Computed values

Calculations on Cd2SSe [P3m1] (+1.5% uniaxial strain along [0001]) with MACE-MPA-0+D3(BJ) (machine-learned potential) yield a strain energy per atom of 1.169 meV atom⁻¹ and a uniaxial normal stress (compression negative) of 0.934 GPa.

With SevenNet-l3i5 (machine-learned potential), we obtain for YAg2P2 [I4/mmm] (remark: without LO-TO splitting) a top zone-centre optical mode of 335 cm^-1.

With PBE, we obtain for Sr3NbTi2O9 [P4/mmm] (-4.5% biaxial strain in the (001) plane) a strain energy per atom of 67.93 meV atom⁻¹ and an average in-plane normal stress (+ tensile, − compressive) of -20.84 GPa.

With PET-MAD-S 1.6 (machine-learned potential), we obtain for trigonal Si2GeSn [P3m1, trigonal] a mean atomic volume of 24 Å3/atom.